Computed values

Task: estimate the r²SCAN result for the Ti-N pair (Ti_Hf–N_O) in monoclinic HfO₂.
Answer: lowest energy found relative to the nearest pair (charge -1, 3.84 Å apart) 0.13 eV, lowest energy found relative to the nearest pair (charge -1, 4.02 Å apart) 0.18 eV, lowest energy found relative to the nearest pair (charge -1, 4.24 Å apart) 0.17 eV, lowest energy found relative to the nearest pair (charge -1, 4.36 Å apart) 0.18 eV, lowest energy found relative to the nearest pair (charge -1, 4.45 Å apart) 0.15 eV and lowest energy found relative to the nearest pair (charge -1, 4.49 Å apart) 0.07 eV

Q: What does r²SCAN give for Nb on Zr's site next to Y on Zr's site in monoclinic ZrO2 (P21/c)?
A: The lowest energy found relative to the nearest pair (charge 0, 4.56 Å apart) is 0.15 eV.